## Ti$_2$Hf$_3$Sb$_3$ [#193]
rMS-RPBEl results
remark: doubtful: it includes the strain energy of another functional's geometry
formation energy: -0.57 eV/atom

## BaBr$_2$ [#157], substitutional strontium on the barium site (site 1 of 2), 1 in 9
HSE results
calculated largest gap near E$_F$: 4.917 eV
calculated HOMO-LUMO energy gap ΔE$_{HL}$: 4.917 eV

## Si$_2$CN$_4$ [#41], substitutional manganese on the silicon site, 25% Mn
LDA results
total magnetic moment per cell: 3 μ_B
maximum local spin moment: 2.564 μ_B

## Mo$_2$Hg$_2$O$_7$ [#13], substitutional platinum on the mercury site, 1 in 8
r2SCANh results
calculated largest gap near E$_F$: 2.136 eV
calculated HOMO-LUMO energy gap ΔE$_{HL}$: 2.136 eV

## GaPd$_4$Ba$_2$Sb$_3$ [#115], neutral antisite gallium on the antimony sublattice (4-fold site), 30-atom cell, from the pure elements
GGA-PBEsol results
energy of formation: 0.42 eV

## (0001)-oriented Sn$_2$Ta surface [#181], 12.3 Å film
HSE results
remark: doubtful: it includes the strain energy of another functional's geometry
surface energy: 1.41 J m-2

## SnHfS$_3$Se [#44], substitutional phosphorus on the sulfur site (site 1 of 3), 1 in 12
PET-OMat-S (machine-learned potential) results
substitution energy E$_{sub}$: 2.37 eV

## Pt6Ni5Al [C2/m], Ir substituting for Pt (next to 1 Al, 7 Ni and 4 Pt), 16.7% Ir
r2SCAN+rVV10 results
density of states N(E) averaged over approximately E$_F$ ± 0.4 eV: 0.918 states/eV per atom
near-E$_F$ spin polarization: -45.38 %
total magnetic moment per cell: 6.226 μ_B
maximum local spin moment: 0.976 μ_B

## AlFe$_2$W [#123]
GGA-PBEsol results
density of states N(E) averaged over approximately E$_F$ ± 0.2 eV: 0.924 states/eV per atom
average Fermi velocity: 2.759 10⁵ m/s
Hill-averaged shear modulus G$_H$: 116.3 GPa
Young's modulus (Voigt–Reuss–Hill average): 301.6 GPa
stiffness matrix element C11: 363.0 GPa
stiffness matrix element C12: 184.5 GPa

## CsICl$_6$ [#166]
r²SCAN results
remark: doubtful
average electron effective mass: 0.83 m_0

## ordered Ta$_{0.75}$Nb$_{0.25}$Se$_2$ [#160]
rev-vdW-DF2 results
volume: 22.0 Å^3/atom

## HgFeO [#12]
mBEEF results
total magnetic moment per atom: 1.11 μB/atom

## (11-20)-oriented Ir$_2$CaO$_6$ surface [#162], 5.2 Å film
GGA-PBEsol results
total magnetic moment per atom: 0.00 μB/atom

## Pd$_2$Si [#157], substitutional gallium on the silicon site (site 2 of 2), 1 in 9
rMS-RPBEl results
density of states N(E) averaged over approximately E$_F$ ± 0.4 eV: 0.252 states/eV per atom

## (110)-oriented Na$_2$KP surface [#225], 7.6 Å film
r²SCAN results
surface energy: 0.51 J m-2

## Y2Ni4ZnAs3 [C222], Au substituting for Ni (site 2 of 3), 1 in 12
r²SCAN results
density of states N(E) averaged over approximately E$_F$ ± 0.4 eV: 0.491 states/eV per atom